Calculated properties

Q: What does DFT (r2SCAN) give for the (101) surface plane of Y4Sc3 (I4/mmm, tetragonal) (film thickness 3.4 Å)?
A: The density of states within about 0.2 eV of the Fermi level is 3.112 states/eV per atom.